Simulation summary

r2SCAN+rVV10 gives YAgZnAs2 [P3m1] a calculated smallest valence-to-conduction band separation at the same k-point of 0.66 eV.